First-principles data

When Cs4Cu3Ag [Pmm2] (+2% biaxial strain in the (001) plane) is calculated with r²SCAN+D3(BJ)-ATM, the mean in-plane stress, positive in tension is 0.414 GPa.

We ran HSEsol on In₄N₂PSb [P3m1, trigonal] (-3% biaxial strain parallel to (0001)) and found that its mean in-plane stress, positive in tension is -4.249 GPa.

We ran DFT-HSE06 on Nb2W5 [R-3m] (+1% biaxial strain in the (0001) plane) (remark: doubtful: differences from other cells or methods may come from unequal k-meshes, smearings or other settings) and found that its mean in-plane stress, positive in tension is 2.934 GPa.

We ran DFT-PBEsol on WSe₃ (tungsten triselenide) [Pm3̄m, cubic] ((001) plane strained biaxially by +2.4%, remaining dimensions unchanged) and found that its mean in-plane stress, positive in tension is 4.167 GPa.

We ran DFT-r2SCAN on BaLuO₆I [P312, trigonal] ((0001) plane strained biaxially by +3%, remaining dimensions unchanged) and found that its mean in-plane stress, positive in tension is 7.177 GPa.

We ran r²SCAN+D3(BJ) on Sb2S2Se [R-3m] (-2.25% biaxial strain in the (0001) plane) and found that its mean in-plane stress, positive in tension is -2.583 GPa.

We ran DFT-PBEsol on K₃Ta₂BiO₉ [P3̄m1, trigonal] ((0001) plane strained biaxially by +2.25%, remaining dimensions unchanged) and found that its mean in-plane stress, positive in tension is 7.925 GPa.

We ran Vashishta (force field) on SiO₂ (silicon dioxide) [P2₁/c, monoclinic] (+0.75% biaxial strain parallel to (100)) and found that its mean in-plane stress, positive in tension is 0.571 GPa.

When Sn₃Si₄C₃ [R3m, rhombohedral] (+3% biaxial strain parallel to (0001)) is calculated with HISS, the mean in-plane stress, positive in tension is 6.452 GPa.

We ran r²SCAN+rVV10 on SnMo₂S₅Se [Cm, monoclinic] ((001) plane strained biaxially by -3%, remaining dimensions unchanged) and found that its mean in-plane stress, positive in tension is -4.221 GPa.

We ran r²SCAN-L on TiAg3 [P63/mmc] (+2% biaxial strain in the (0001) plane) (remark: doubtful) and found that its mean in-plane stress, positive in tension is 3.235 GPa.

When Cu₂SiO₄ [I4̄2d, tetragonal] (+1.6% biaxial strain parallel to (001)) is calculated with DFT-PBEsol (remark: doubtful: two programs disagree under PBEsol), the mean in-plane stress, positive in tension is 0.970 GPa.

We ran SOGGA on InGa2BSb3P [Cm] (+2% biaxial strain in the (010) plane) and found that its mean in-plane stress, positive in tension is 2.333 GPa.

When IrSnTe [P2₁/c, monoclinic] (-1.5% biaxial strain parallel to (001)) is calculated with DFT-r2SCAN, the mean in-plane stress, positive in tension is -4.255 GPa.

When B7P2As3Sb2 [R3m] (+2.4% biaxial strain in the (11-20) plane) is calculated with DFT-PBEsol, the mean in-plane stress, positive in tension is 7.475 GPa.

When RbBrF₆ (rubidium hexafluorobromate(V)) [R3̄m, rhombohedral] ((101̄0) plane strained biaxially by +3%, remaining dimensions unchanged) is calculated with TM, the mean in-plane stress, positive in tension is 1.363 GPa.